Calculations on Ba2SiSe4 (space group P21/m) with r²SCAN+rVV10 yield a ΔEf of -1.72 eV/atom.